Simulation summary

Task: estimate the r²SCAN result for PaFeAl [No. 12].
Answer: rms group velocity of electrons at the Fermi energy 2.58 10⁵ m/s, Drude plasma frequency for E ∥ a 2.26 eV, intraband plasma frequency for b-axis polarisation 2.15 eV and plasma energy along the c direction 2.16 eV

Q: What does HSE give for CsHf2(AsO4)3 [No. 167]?
A: The calculated energy gap is 6.48 eV.

Q: What does r²SCAN give for Y4As3S [No. 139]?
A: The bulk elastic modulus is 86 GPa.

Task: estimate the r²SCAN result for a (10-11)-oriented surface of AlB2-type YB2 [No. 191].
Answer: surface formation energy 1.80 J/m2